Formula, Space group, Theory, "Mean ε2 over 800–2500 nm (interband only, no Drude term)"
La2BiSb4, "P-4m2, No. 115", r²SCAN+rVV10, 31
Ag2GeAsSe4, "P1, No. 1", r²SCAN, 11
La2MnAgC, "P4/mmm, No. 123", r²SCAN, 26
Sr2RuIrSi2, "P-4m2, No. 115", r²SCAN, 16
TaRh3Zn2, P4/mmm, r²SCAN, 39
Ni3Pd3Sn2, Pmmm, r²SCAN, 62
LiV6O13, "C2/m, No. 12", r²SCAN+U, 4.1
Ti6BiN, R-3m, r²SCAN, 31
MgAgAu2, "I4/mmm, No. 139", r²SCAN, 16
VPt5Ge, "P4/mmm, No. 123", r²SCAN, 30
LaSeS, I4/mmm, r²SCAN, 2.8
ScTiCu4ZnAl, P4/mmm, r²SCAN, 31
Hf4CO, "I41md, No. 109", r²SCAN, 25
LaYRu2Si2, "P4mm, No. 99", r²SCAN, 25
La7Rh5, "C2/m, No. 12", r²SCAN, 31
Ba3Pt8Sn, "R3m, No. 160", r²SCAN, 28
Ba10Bi4O3, "I4/mmm, No. 139", r²SCAN+rVV10, 6.4
MnCoGa2, "I4/mmm, No. 139", r²SCAN, 32
Sr2GeAsP, "P21/m, No. 11", r²SCAN+rVV10, 11
Y5NiPb3, "P63/mcm, No. 193", r²SCAN, 27
NiHfTe2, Cmce, r²SCAN+rVV10, 13
BaSrPd2, Amm2, r²SCAN, 25
V2Mn3Ga, "Cmmm, No. 65", r²SCAN, 23
Ca2Rh5AlP2, "P4/mbm, No. 127", r²SCAN, 28